Calculated properties

Within r2SCAN, LiNbOsGe (space group F-43m) is found to have an electrons per atom (filled shells, Nb 4d) of 4.3, a band centre from the valence band top (filled shells, Nb 4d) of -2.53 eV, an electrons per atom (filled shells, Os 5d) of 7.1, a band centre from the valence band top (filled shells, Os 5d) of -2.76 eV, an electrons per atom (filled shells, Ge 4s) of 1.3 and a band centre from the valence band top (filled shells, Ge 4s) of -9.65 eV. Within r2SCAN+U, Ba2CoF6 (space group Cmce) is found to have an electrons per atom (filled shells, Ba 5p) of 5.9, a band centre from the valence band top (filled shells, Ba 5p) of -10.57 eV, an electrons per atom (filled shells, Co 3d) of 7.1, a band centre from the valence band top (filled shells, Co 3d) of -2.14 eV, an electrons per atom (filled shells, F 2p) of 5.8 and a band centre from the valence band top (filled shells, F 2p) of -3.30 eV. Sc3CuGa3 (space group C2/m) was studied in r2SCAN, where its electrons per atom (filled shells, Sc 3d) equals 1.7, its band centre from the Fermi level (filled shells, Sc 3d) equals -1.59 eV, its electrons per atom (filled shells, Cu 3d) equals 9.7, its band centre from the Fermi level (filled shells, Cu 3d) equals -3.47 eV, its electrons per atom (filled shells, Ga 4s) equals 1.2 and its band centre from the Fermi level (filled shells, Ga 4s) equals -6.55 eV. La2NiTe (space group R-3m) was studied in r2SCAN+rVV10, where its electrons per atom (filled shells, Te 5s) equals 1.6, its band centre from the Fermi level (filled shells, Te 5s) equals -11.40 eV, its electrons per atom (filled shells, Te 5p) equals 4.4 and its band centre from the Fermi level (filled shells, Te 5p) equals -3.10 eV. La2RuIn3 (space group P6_3/mmc) was studied in r2SCAN, where its electrons per atom (filled shells, La 5d) equals 2.1, its band centre from the Fermi level (filled shells, La 5d) equals -1.96 eV, its electrons per atom (filled shells, La 4f) equals 0.2, its band centre from the Fermi level (filled shells, La 4f) equals -1.15 eV, its electrons per atom (filled shells, Ru 4d) equals 7.4 and its band centre from the Fermi level (filled shells, Ru 4d) equals -1.51 eV. Ti6Sn2P (space group P-62m) was studied in r2SCAN, where its electrons per atom (filled shells, Ti 3d) equals 3.0, its band centre from the Fermi level (filled shells, Ti 3d) equals -1.50 eV, its electrons per atom (filled shells, Sn 5s) equals 1.4, its band centre from the Fermi level (filled shells, Sn 5s) equals -8.15 eV, its electrons per atom (filled shells, Sn 5p) equals 3.2 and its band centre from the Fermi level (filled shells, Sn 5p) equals -2.91 eV. Li2CaGeBr6 (space group C2/c) was studied in r2SCAN+rVV10, where its electrons per atom (filled shells, Ge 4s) equals 1.9, its band centre from the valence band top (filled shells, Ge 4s) equals -5.82 eV, its electrons per atom (filled shells, Ge 4p) equals 1.6, its electrons per atom (filled shells, Br 4p) equals 5.6 and its band centre from the valence band top (filled shells, Br 4p) equals -1.99 eV. LaAu3Al2 (space group Cmcm) was studied in r2SCAN, where its electrons per atom (filled shells, La 5d) equals 2.1, its band centre from the Fermi level (filled shells, La 5d) equals -2.53 eV, its electrons per atom (filled shells, La 4f) equals 0.2, its band centre from the Fermi level (filled shells, La 4f) equals -2.02 eV, its electrons per atom (filled shells, Au 5d) equals 9.6 and its band centre from the Fermi level (filled shells, Au 5d) equals -5.31 eV. SrAlF5 (space group P2_1/c) was studied in r2SCAN, where its electrons per atom (filled shells, Al 3p) equals 0.5, its band centre from the valence band top (filled shells, Al 3p) equals -3.00 eV, its electrons per atom (filled shells, F 2p) equals 5.7 and its band centre from the valence band top (filled shells, F 2p) equals -1.59 eV. Within r2SCAN+U, vistepite (Mn4SnH2Si4B2O18) is found to have an electrons per atom (filled shells, Mn 3d) of 5.2, a band centre from the valence band top (filled shells, Mn 3d) of -1.97 eV, an electrons per atom (filled shells, Sn 5s) of 0.6, a band centre from the valence band top (filled shells, Sn 5s) of -8.14 eV, an electrons per atom (filled shells, Sn 5p) of 0.9 and a band centre from the valence band top (filled shells, Sn 5p) of -5.64 eV. LiMg4Os2H13 (space group P6_3/mmc) was studied in r2SCAN, where its electrons per atom (filled shells, Os 5d) equals 7.6, its band centre from the valence band top (filled shells, Os 5d) equals -1.46 eV, its electrons per atom (filled shells, H 1s) equals 1.4 and its band centre from the valence band top (filled shells, H 1s) equals -3.38 eV. Within r2SCAN, La2Ni3AlGe4 (space group P-4m2) is found to have an electrons per atom (filled shells, La 5d) of 2.3, a band centre from the Fermi level (filled shells, La 5d) of -2.87 eV, an electrons per atom (filled shells, La 4f) of 0.2, a band centre from the Fermi level (filled shells, La 4f) of -1.84 eV, an electrons per atom (filled shells, Ni 3d) of 8.9 and a band centre from the Fermi level (filled shells, Ni 3d) of -1.98 eV. Within r2SCAN, Y2NiAg (space group P2_1/m) is found to have an electrons per atom (filled shells, Y 4d) of 2.1, a band centre from the Fermi level (filled shells, Y 4d) of -1.80 eV, an electrons per atom (filled shells, Ni 3d) of 8.9, a band centre from the Fermi level (filled shells, Ni 3d) of -1.69 eV, an electrons per atom (filled shells, Ag 4d) of 9.7 and a band centre from the Fermi level (filled shells, Ag 4d) of -5.64 eV. Within r2SCAN, WTeS (space group F-43m) is found to have an electrons per atom (filled shells, W 5d) of 5.0, a band centre from the Fermi level (filled shells, W 5d) of -3.09 eV, an electrons per atom (filled shells, Te 5s) of 1.8, a band centre from the Fermi level (filled shells, Te 5s) of -11.29 eV, an electrons per atom (filled shells, Te 5p) of 4.2 and a band centre from the Fermi level (filled shells, Te 5p) of -2.82 eV. BaHfAu2Ga2 (space group P-6m2) was studied in r2SCAN, where its electrons per atom (filled shells, Ba 5p) equals 6.0, its band centre from the Fermi level (filled shells, Ba 5p) equals -14.05 eV, its electrons per atom (filled shells, Hf 5d) equals 3.0, its band centre from the Fermi level (filled shells, Hf 5d) equals -2.93 eV, its electrons per atom (filled shells, Au 5d) equals 9.6 and its band centre from the Fermi level (filled shells, Au 5d) equals -5.36 eV. Within r2SCAN+rVV10, TaSe2 (space group R-3m) is found to have an electrons per atom (filled shells, Ta 5d) of 3.9, an electrons per atom (filled shells, Se 4p) of 4.3 and a band centre from the Fermi level (filled shells, Se 4p) of -3.81 eV. 6H-perovskite Ba3TiIr2O9 was studied in r2SCAN, where its electrons per atom (filled shells, Ba 5p) equals 5.9, its band centre from the Fermi level (filled shells, Ba 5p) equals -12.02 eV, its electrons per atom (filled shells, Ti 3d) equals 2.1, its band centre from the Fermi level (filled shells, Ti 3d) equals -4.38 eV, its electrons per atom (filled shells, Ir 5d) equals 6.7 and its band centre from the Fermi level (filled shells, Ir 5d) equals -3.88 eV. V4W (space group R-3m) was studied in r2SCAN, where its electrons per atom (filled shells, V 3d) equals 4.0, its band centre from the Fermi level (filled shells, V 3d) equals -1.45 eV, its electrons per atom (filled shells, W 5d) equals 5.2 and its band centre from the Fermi level (filled shells, W 5d) equals -2.17 eV. Within r2SCAN+rVV10, KCuThSe3 (space group Cmcm) is found to have an electrons per atom (filled shells, K 3p) of 6.0, a band centre from the valence band top (filled shells, K 3p) of -13.52 eV, an electrons per atom (filled shells, Cu 3d) of 9.7, a band centre from the valence band top (filled shells, Cu 3d) of -1.59 eV, an electrons per atom (filled shells, Th 6d) of 2.4 and an electrons per atom (filled shells, Th 5f) of 0.7. Within r2SCAN, Rh2Pd3Pt3 (space group Pmmm) is found to have an electrons per atom (filled shells, Rh 4d) of 8.2, a band centre from the Fermi level (filled shells, Rh 4d) of -2.45 eV, an electrons per atom (filled shells, Pd 4d) of 9.2, a band centre from the Fermi level (filled shells, Pd 4d) of -3.05 eV, an electrons per atom (filled shells, Pt 5d) of 8.9 and a band centre from the Fermi level (filled shells, Pt 5d) of -3.40 eV. Cs2KFeF6 (space group Fm-3m) was studied in r2SCAN+U, where its electrons per atom (filled shells, Cs 5p) equals 6.0, its band centre from the valence band top (filled shells, Cs 5p) equals -5.28 eV, its electrons per atom (filled shells, K 3p) equals 6.0, its band centre from the valence band top (filled shells, K 3p) equals -10.26 eV, its electrons per atom (filled shells, Fe 3d) equals 5.5 and its band centre from the valence band top (filled shells, Fe 3d) equals -4.92 eV. Within r2SCAN, YMnRuP2 (space group I-4m2) is found to have an electrons per atom (filled shells, P 3p) of 3.6 and a band centre from the Fermi level (filled shells, P 3p) of -5.50 eV. ZnPdPt2O6 (space group Cmmm) was studied in r2SCAN, where its electrons per atom (filled shells, Zn 3d) equals 10, its band centre from the valence band top (filled shells, Zn 3d) equals -5.66 eV, its electrons per atom (filled shells, Pd 4d) equals 8.5, its band centre from the valence band top (filled shells, Pd 4d) equals -2.66 eV, its electrons per atom (filled shells, Pt 5d) equals 7.6 and its band centre from the valence band top (filled shells, Pt 5d) equals -4.35 eV. Within r2SCAN+rVV10, LaIBrF (space group R3m) is found to have an electrons per atom (filled shells, La 5d) of 1.3, a band centre from the valence band top (filled shells, La 5d) of -3.05 eV, an electrons per atom (filled shells, La 4f) of 0.2, a band centre from the valence band top (filled shells, La 4f) of -2.40 eV, an electrons per atom (filled shells, I 5p) of 5.2 and a band centre from the valence band top (filled shells, I 5p) of -1.06 eV.